Simulation summary

A15 Mo3Si (Pm-3n) by DFT-LDA -> density of states within about 0.4 eV of the Fermi level 0.492 states/eV per atom